bilayer of α-In2Se3-type Al2Se3 (fourfold side down) in AbBcA AcCbA stacking, stacking written from the bottom layer up, anion sites capitalized
functional: HSE06-D3(BJ) on r²SCAN+rVV10 geometries
remark: not checked against measurements; sensitive to the layer spacing, which this method didn't relax
E − E(AbBcA BaAcB): 106.05 meV per unit cell